spinel Si3N4, point defect Ge_Si (6-fold site), 1/12 substitution by DFT (PBE) (remark: doubtful) => substitutional energy 2.71 eV